DFT results

At the HSE06 level, Al on Hf's site next to Lu on Hf's site in monoclinic HfO2 in P21/c (remark: the host may rearrange around Al_Hf–Lu_Hf(0)) shows a total magnetisation (charge state 0) of 0 μ_B.